formula & space group & functional & remark & maximum zone-center phonon frequency (no LO-TO splitting) [cm⁻¹] \\
\hline
orthorhombic ordered Ta0.5Nb0.5P & Pmm2 & GGA-PBEsol & without LO-TO splitting & 402 \\
monoclinic AuAlC2N4 & C2/m & PET-OMat-S (machine-learned potential) & without LO-TO splitting & 2193 \\
monoclinic ScTaGa2Si2 & C2 & PET-OMAD-S (machine-learned potential) & without LO-TO splitting & 352 \\
cubic LuYOsAg & F-43m & GGA-PBEsol & without LO-TO splitting & 178 \\
monoclinic Ge2BiSbTe5 & Cm & GGA-PBE & without LO-TO splitting & 161 \\
CdHgAsI & R3m & LDA & without LO-TO splitting & 210 \\
orthorhombic CoNiAl2 & Pmc2_1 & GGA-PBEsol & without LO-TO splitting & 431 \\
tetragonal Co2CdSi & P4/mmm & SevenNet-0 (machine-learned potential) & without LO-TO splitting & 290 \\